DFT results

* rock-salt TiC (Fm-3m), Cl substituting for C, 1 in 27: DFT (r2SCAN) (remark: doubtful) substitution energy 0.5 eV
* IrO<sub>5</sub>SrZn (C2/c), gallium incorporated on the zinc sublattice, substituted fraction x = 1/4: hybrid DFT (HSE06) (remark: doubtful: the cell isn't fully relaxed) substitution energy -1.9 eV
* ordered Mg<sub>0.8</sub>Zn<sub>0.2</sub>In (P4/mmm): DFT-LDA (remark: doubtful: it includes the strain energy of another functional's geometry) formation energy -0.1 eV per atom
* CSi<sub>11</sub> (Pmm2), bismuth incorporated on the silicon sublattice (site 5 of 7), substituted fraction x = 1/44: DFT (PBEsol) calculated gap between filled and empty levels 0.000 eV
* A15 Ti3Ir (Pm-3n), Nb substituting for Ti, 1 in 24: DFT (r2SCAN) substitution energy 0.0 eV
* Cu<sub>3</sub>Se<sub>2</sub>Tl, (100)-oriented slab, ~14 Å thick, outermost Se replaced by Te: DFT (r2SCAN) calculated band gap 0.0 eV
* cubic O<sub>3</sub>SrTi, arsenic incorporated on the oxygen sublattice, substituted fraction x = 1/24: DFT (PBEsol) net spin moment of the cell 0.978 μB, largest spin moment on one atom 0.292 μB
* Pb3SSeTe (C2/m), Cl replacing S, 1 in 6: SevenNet-0 (machine-learned potential) substitution energy -0.9 eV
* AlB5N6 (C2): DFT (r2SCAN) volume 7 Å³ per atom
* WSSe (Pnnm), sheet, 1 layer: r2SCAN+D3(BJ) hole mass (harmonic mean over directions) 0.409 m_e
* Pt5PdTe12 (C2/m), neutral Pt vacancy (site 2 of 3), 36-atom cell, from the pure elements: DFT (r2SCAN) (remark: doubtful: it includes the strain energy of another functional's geometry) formation energy 2.3 eV
* AgAu<sub>2</sub>Pd<sub>3</sub>Sn<sub>6</sub>(100) surface (C2/m), film thickness 13.2 Å: DFT (PBEsol) surface energy 1.0 J/m²
* NiO<sub>10</sub>Se<sub>2</sub>V<sub>2</sub> (P-1), neutral nickel interstitial, 30-atom simulation cell, with respect to the elemental phases: r2SCAN+rVV10 formation energy 0.3 eV
* Sc4C3 (I-43d), Cu substituting for Sc, 1 in 16: r2SCAN+SOC calculated widest gap near the Fermi level 0.480 eV, calculated gap between filled and empty levels 0.000 eV
* LaNi2Ga5 (Immm): DFT (r2SCAN) volume 17 Å³ per atom
* Mg4Zr5 (I4/mmm), (100) surface, 9.4 Å film: HSE12s density of states within about 0.2 eV of the Fermi level 0.846 states/eV per atom